According to rev-vdW-DF2, CHC(C)CHO on the (100) surface of iridium has a shortest bond from adsorbate C to surface Ir of 1.93 Å, a longest C-C bond length within the adsorbate of 1.50 Å, a longest C-H bond length within the adsorbate of 1.12 Å and a C-O bond length within the adsorbate of 1.21 Å.